DFT results

Hf2FeCu(110) slab [P4/mmm, tetragonal], 4.4 Å film / r2SCAN meta-GGA / magnetization M 0.05 Bohr magnetons per atom